At the MACE-MPA-0 (machine-learned potential) level, LaInGe<sub>2</sub> [P-3m1] shows a heat of formation of -0.49 eV/atom.